Simulation summary

HSE06 gives samarium cobaltate perovskite (remark: 4f levels left out) a calculated direct band gap of 3.03 eV.
HSE06 gives NdPaN2Se (space group P2/m) (remark: 4f levels left out) a calculated direct band gap of 2.24 eV.
PBEsol gives MgAl2O4 spinel (space group Fd-3m) a calculated direct band gap of 5.22 eV.
HSE06 predicts that LiZn2InO4 (space group I-4) has a calculated direct band gap of 2.70 eV.
HSE06 gives LaSb2O4Cl (space group P4/mmm) a calculated direct band gap of 2.55 eV.
HSE06 predicts that Li2SnS3 (space group Imm2) has a calculated direct band gap of 2.70 eV. Measurements on Li2SnS3 (monoclinic, C2/c) find a band gap of 2.38 eV.
HSE06 predicts that LiYF4 (lithium yttrium tetrafluoride) (space group I4_1/a) has a calculated direct band gap of 10.42 eV. Measurements on it find a band gap of 10.3 eV (scheelite, single crystal).
HSE06 gives BaThI6 (space group P-31c) a calculated direct band gap of 4.24 eV.
r²SCAN gives CuScSe2 (space group P3m1) a calculated direct band gap of 1.42 eV.
HSE06 predicts that BeB10C4 (space group C2) has a calculated direct band gap of 2.31 eV.
r²SCAN gives cryolite (sodium aluminum hexafluoride) a calculated direct band gap of 8.04 eV.
r2SCAN+rVV10 predicts that Rb2Li4O3 (space group I4/mmm) has a calculated direct band gap of 2.57 eV.
HSE06 predicts that Li2PbZnO4 (space group I-4) has a calculated direct band gap of 2.42 eV.
HSE06 predicts that Ag2IBr (space group I4_1/amd) has a calculated direct band gap of 3.49 eV.
HSE06 gives TlIrS2 (space group R-3m) a calculated direct band gap of 1.33 eV.
HSE06 gives Be4GaSbTe4 (space group Imm2) a calculated direct band gap of 1.95 eV.
HSE06 gives cristobalite-type BAsO4 (space group I-4) a calculated direct band gap of 7.30 eV.
HSE06 gives Ba(OH)2 (space group Pnma) a calculated direct band gap of 5.91 eV.
HSE06 predicts that Cs2GeCl6 (caesium hexachlorogermanate) (space group Fm-3m) has a calculated direct band gap of 3.41 eV.
HSE06 gives Tl3TaSe4 (thallium tantalum selenide) (space group I-43m) a calculated direct band gap of 2.78 eV.
HSE06 predicts that Tl2GaAlO4 (space group R3) has a calculated direct band gap of 3.73 eV, a theoretical density of 7.68 g/cm^3 and a ΔE vs. competing phases of 4 meV per atom.
HSE06 gives double perovskite Nd2ZnTiO6 (remark: 4f levels left out) a calculated direct band gap of 4.71 eV.
HSE06 predicts that La2SbO2 (space group Cmce) has a calculated direct band gap of 1.34 eV.
HSE06 gives Na4ZnO3 (space group C2/m) a calculated direct band gap of 3.10 eV.
HSE06 gives Cs2KYF6 (space group Fm-3m) a calculated direct band gap of 8.76 eV.
HSE06 predicts that B4AsP3 (space group P3m1) has a calculated direct band gap of 3.80 eV.
HSE06 gives TlMg2H2F7 (space group Amm2) a calculated direct band gap of 5.28 eV.
HSE06 predicts that NpO3 (space group I4/mcm) has a calculated direct band gap of 3.60 eV and a theoretical density of 6.58 g/cm^3.
HSE06 gives Hg2Ta2O7 pyrochlore a calculated direct band gap of 2.68 eV.
r²SCAN gives Bi2UO6 (bismuth uranate) (space group Immm) a calculated direct band gap of 1.30 eV.
optB86b-vdW gives La2RuI2 (space group R-3m) a calculated direct band gap of 0.49 eV.
HSE06 predicts that LiAcTe2 (space group P3m1) has a calculated direct band gap of 2.90 eV.